Simulation summary

Compound	Symmetry	Theory	L* value	CIE a*	b* (CIELAB color)	Metric chroma C*_ab
Y4Zn2InAl	R-3m	r2SCAN	79	0.00	0.00	0.00
Ca2IrCuN	P4/mmm	r2SCAN	77	2	-3	3
cubic Hf1 Ir1 Ni1 Sc1	F4̄3m, No. 216	r2SCAN	68	5	5	7
tetragonal Au4 Ba2 Bi1 Sb3	P4̄m2, No. 115	r2SCAN+rVV10	76	0.00	1	1